[DFT (LDA)] PdAu2Cu2Zn2 (space group C2/m), Hg substituting for Zn, 1 in 8: DOS near E_F (about ±0.4 eV) = 0.300 states/eV per atom
[DFT-r2SCAN] PtPdNi2 (space group Cm): DOS near E_F (about ±0.4 eV) = 0.959 states/eV per atom, spin polarization near E_F = -64.93 %, highest spin moment of any atom = 1.033 μB
[DFT-HSE06] Zr5GaSn3 (space group P63/mcm), Hf substitutional on Zr (HfZr) (8-fold site), site fraction 1/20: DOS near E_F (about ±0.4 eV) = 0.499 states/eV per atom
[DFT-r2SCAN] Y2Rh5P2 (space group P4/mmm), Se substituting for P, 1 in 8: DOS near E_F (about ±0.4 eV) = 0.435 states/eV per atom
[DFT-r2SCAN] Ti12PtIn3 (space group P4/mmm), neutral In vacancy (site 2 of 2), 32-atom cell: DOS near E_F (about ±0.4 eV) = 1.385 states/eV per atom
[HISS] Ta3Ir5 (space group Cmmm), neutral Ta vacancy (next to 8 Ir and 4 Ta), 32-atom cell: DOS near E_F (about ±0.4 eV) = 0.387 states/eV per atom
[DFT-HSE06] Sr2Ag4In3Al (space group P-4m2), neutral Sr monovacancy (VSr), 30-site supercell: DOS near E_F (about ±0.4 eV) = 0.416 states/eV per atom
[r2SCAN-L] La2BiO2 (space group I4/mmm), Ti substituting for La, 1 in 10: DOS near E_F (about ±0.4 eV) = 0.266 states/eV per atom
[DFT-r2SCAN] La4P3F (space group Cmmm): DOS near E_F (about ±0.4 eV) = 0.404 states/eV per atom
[DFT-HSE06] Zr6IrSn2 (space group P-62m), Bi substituting for Sn, 1 in 6: DOS near E_F (about ±0.4 eV) = 0.705 states/eV per atom
[DFT-PBEsol] Ca2Zn4AlSn3 (space group C222) (remark: doubtful: it relaxed to a cell whose proportions differ from the given one's by over 8%): DOS near E_F (about ±0.4 eV) = 0.278 states/eV per atom, max. Γ phonon freq. (computed cell) = 261.2 cm^-1, ΔE_mix vs. I4/mmm CaZn2Al2 and I4/mmm CaZn2Sn2 = 5.618 meV atom⁻¹
[DFT (LDA)] Ba2SrSn2Sb4 (space group C2/m), Si substitutional on Sb (SiSb) (7-fold site), site fraction 1/16: DOS near E_F (about ±0.4 eV) = 0.272 states/eV per atom